DFT results

IrAs3 in Im-3, no. 204, neutral vacancy on the As sublattice (V_As), μ_As at the As-rich limit by r2SCAN meta-GGA -> ΔEf 3.4 eV
ordered In0.25Al0.75As in P-43m, no. 215, neutral vacancy on the Al sublattice (V_Al), μ_Al at the Al-rich limit by r2SCAN meta-GGA -> ΔEf 4.6 eV